Computed values

Task: estimate the r2SCAN result for TaMnFeSn (#216).
Answer: magnitude of the Mn spin magnetic moment with spin-orbit coupling 2.70 μB and magnitude of the Fe spin magnetic moment with spin-orbit coupling 2.27 μB

Task: estimate the r2SCAN result for TlMn(SeO4)2 (#12).
Answer: distance to the convex hull 68 meV/atom, cohesive energy E_c 3.78 eV atom⁻¹, theoretical density 4.75 g/cc and energy of formation including the spin-orbit interaction -1.002 eV atom⁻¹

Q: What does r2SCAN give for Mg5Zn3 (P63/mcm)?
A: The imaginary part of the interband dielectric function at 0.5 eV is 187, the imaginary part of the interband dielectric function at 0.75 eV is 155, the imaginary part of the interband dielectric function at 1 eV is 93, the imaginary part of the interband dielectric function at 1.25 eV is 62, the imaginary part of the interband dielectric function at 1.5 eV is 36 and the imaginary part of the interband dielectric function at 2 eV is 16.

Task: estimate the r2SCAN result for ScPtCu (Cmcm).
Answer: bulk modulus B_0 149 GPa

Q: What does r2SCAN give for the Mössbauer hyperfine parameters of 193Ir in Ir5Ga2Si (#55)?
A: The ⟨δ⟩ relative to Ir metal is -0.92 mm/s.

Q: What does r2SCAN give for La4C7 (P21/c)?
A: The distance to the convex hull is 0.0 meV/atom, the cohesive energy E_c is 6.60 eV atom⁻¹ and the theoretical density is 5.49 g/cc.

Task: estimate the r2SCAN result for HoMn6Sn6 (#191).
Answer: 5p orbital population per Sn atom (occupied states) 3.0 and occupied Sn 5p band center relative to the Fermi level -3.26 eV

Q: What does r2SCAN give for Ba2Ru2P2N (#12)?
A: The average Bader volume of Ba is 25.2 Å3, the average Bader volume of Ru is 17.5 Å3, the average Bader volume of P is 22.4 Å3 and the average Bader volume of N is 13.1 Å3.

Q: What does r2SCAN give for LaTaAsO (#129)?
A: The O-site V_zz is 1.10 ×10²¹ V/m², the EFG asymmetry parameter η at the O site is 0.00, the magnitude of the O quadrupole coupling constant is 0.679 MHz and the max. NQR freq. (O) is 0.204 MHz.

Task: estimate the r2SCAN result for LaNiPt4 (#191).
Answer: magnetic moment at the Ni site 0.41 μB

Task: estimate the r2SCAN+rVV10 result for PtCOCl2 (P42/m).
Answer: average Bader volume of Pt 21.2 Å3, average Bader volume of C 9.3 Å3, average Bader volume of O 19.1 Å3 and average Bader volume of Cl 27.2 Å3

Q: What does r2SCAN give for Ti3V3Sb2 (#25)?
A: The largest local spin moment inside an integration sphere is 1.61 μB.